We ran hybrid DFT (HSE06) on substitutional vanadium on the Zr site in Zr6InAl in Pm-3 (1 in every 24 substituted) and found that its spin polarisation near the Fermi level is 6.35 %, its net spin moment of the cell is 3.013 μB and its largest spin moment on one atom is 2.272 μB.

We ran DFT-PBEsol on the (100) facet of CoIn5 in I4/mcm (3.5 Å thin film) and found that its spin polarisation near the Fermi level is 5.57 % and its largest spin moment on one atom is 0.443 μB.

When MgCu2-type LaCo2 is calculated with DFT-PBEsol (remark: doubtful: two programs disagree under PBEsol), the spin polarisation near the Fermi level is -15.80 %.

When Mo substituting for Cr (site 2 of 2) in Cr4AuGeC2 in P-6m2 (1 in 16) is calculated with DFT (r2SCAN) (remark: doubtful), the spin polarisation near the Fermi level is 6.57 % and the largest spin moment on one atom is 2.405 μB.

When substitutional Bi on the Mn site in L12 MnPt3 (1 in every 8 substituted) is calculated with DFT (r2SCAN), the spin polarisation near the Fermi level is 12.69 %, the net spin moment of the cell is 32.72 μB and the largest spin moment on one atom is 4.206 μB.

When substitutional Zn on the Fe site (site 2 of 5) in Fe5Co in P-3m1 (with 2.5% zinc) is calculated with DFT (r2SCAN), the spin polarisation near the Fermi level is -73.85 %, the net spin moment of the cell is 122.8 μB and the largest spin moment on one atom is 2.900 μB.

When substitutional Ta on the vanadium site in WTiV2O8 in Cmmm (1 in every 4 substituted) is calculated with DFT (r2SCAN) (remark: doubtful), the spin polarisation near the Fermi level is 73.32 % and the net spin moment of the cell is 6 μB.

When substitutional Fe on the Cu site in SrCuGe in P-6m2 (1 in every 8 substituted) is calculated with r2SCAN+rVV10, the spin polarisation near the Fermi level is 6.47 %, the net spin moment of the cell is 2.684 μB and the largest spin moment on one atom is 2.844 μB.